CoNiRuSi$_6$ (Imm2, orthorhombic) by PET-OMat-S (machine-learned potential) (remark: doubtful: the cell and its end members may not have kept one structure) → ΔE$_{mix}$ vs. Immm CoNi$_2$Si$_6$ and Immm CoRu$_2$Si$_6$ 19.03 meV atom⁻¹